Simulation summary

Pt2Si (I4/mmm, No. 139), pure shear stress on the (010) plane in the [100] direction by DFT-r2SCAN → interatomic distance of the Pt-Pt neighbours stretched most by the load at 0% strain in shear 2.788 angstrom, interatomic distance of the Pt-Pt neighbours stretched most by the load at 1.4% strain in shear 2.808 angstrom, interatomic distance of the Pt-Pt neighbours stretched most by the load at 2.4% strain in shear 2.825 angstrom, interatomic distance of the Pt-Pt neighbours stretched most by the load at 3% strain in shear 2.833 angstrom, interatomic distance of the Pt-Pt neighbours stretched most by the load at 3.5% strain in shear 2.841 angstrom, interatomic distance of the Pt-Pt neighbours stretched most by the load at 3.9% strain in shear 2.849 angstrom